Computed values

* amorphous In-Ga-Zn oxide (In:Ga:Zn = 3:1:2), In atom (bonded to 6 O; 2.64 Å from the defect) at interstitial H (charge +1; as a hydroxyl; nearest metals In at 2.5 Å, Ga at 2.5 Å, In at 2.6 Å, In at 2.7 Å and Zn at 2.8 Å): DFT (r2SCAN) (remark: not checked against measurements; a learned potential made the glass; without the cell's charged background, about 0.2 eV higher per unit of positive charge; with the core hole its sign may differ) In 1s binding energy shift in the initial-state approximation, relative to the In mean in the pristine film 0.04 eV, defect-induced initial-state shift in the In 1s binding energy of the same atom 0.03 eV
* quartz-type GeO₂, substitutional B impurity at the Ge site, defect charge -1, C2 point symmetry: HSE06 at r2SCAN's lattice mean B–O distance (defect B to 4 O neighbours) 1.477 Å
* C vacancy near the interface of a SiO₂ layer on 4H-SiC(112̄0), 4-fold Si-coordinated site in 4H-SiC, 2.3 Å away from interface 1: hybrid DFT (HSE06) (remark: one site in one model; the carrier is trapped on other atoms nearby; involves a charge that breaks a bond of the interface's own; this method missed its lab check) +2/+1 CTL referenced to the 4H-SiC VBM 0.25 eV, EC − ε(+2/+1) of 4H-SiC 2.89 eV, thermodynamic charge-state transition energy (+2/+1) measured from the valence band top of amorphous SiO₂ 2.65 eV, trap depth below the conduction band of amorphous SiO₂, +2/+1 transition 4.82 eV, +1/0 CTL referenced to the 4H-SiC VBM 1.30 eV, EC − ε(+1/0) of 4H-SiC 1.83 eV
* diamond-structure Ge (Fd-3m) in which Mg replaces 0.781% of the atoms (N_Mg = 3.4×10²⁰ cm⁻³), periodic dopants in the neutral charge state, undoped r2SCAN lattice vectors, spin-orbit effects omitted, bottom of the conduction band taken at L: LAK on r2SCAN geometries (remark: not checked against measurements) number of mobile holes per impurity atom 2
* short-circuited Mo(110)/HfO₂(001)/Mo(110) capacitor with a polar Pca2_1 film, 8 cation planes thick, bcc Mo strained to fit the film, abrupt single-domain model, polarization counted from cubic fluorite, with 1/2 N added for each outermost cation at its top interface, at the bottom electrode: PBEsol on r2SCAN+rVV10 geometries (remark: the same calculation in r2SCAN+rVV10 missed its lab check; includes any change in the interface's bonding) change in electron Schottky barrier height on polarization reversal (P away from minus toward the electrode) -0.46 eV
* reaction Si2H6* → 2 SiH3* on Si-terminated C54-TiSi2(111) precovered with 5.9 I per nm², cell cross-section 1.36 nm^2: harmonic transition-state theory on optB88-vdW//rev-vdW-DF2 (remark: the same calculation in rev-vdW-DF2 missed its lab check on clean surfaces' barriers; the surface itself rearranges; the layer has a lower arrangement that the search missed; the saddle has no imaginary mode on a rigid slab; the layer rearranges into a higher form than its reference, and a lower one may exist) base-10 logarithm of the per-site reverse rate constant in s⁻¹ at 300 °C and unit coverages -1.5
* reaction HfHCpN* → HfCpN* + H* on Hf/N-terminated HfN(100): optB88-vdW//rev-vdW-DF2 (remark: the same calculation in rev-vdW-DF2 missed its lab check) energy barrier for the surface reaction from the adsorbed initial state 1.28 eV
* InP (#216), recoiling In atom, [0.34 0.92 -1] knock-on in a 144-atom cell at 0 K, 4-fold coordinated by P, launched 49° from the vector to a bonded neighbour, initial line of flight passing 1.0 Å from the In atom 4.0 Å ahead: r2SCAN molecular dynamics (remark: not checked against measurements) threshold displacement energy for any permanent damage 13.7 eV, displacement threshold Td for generating any Frenkel pair 13.7 eV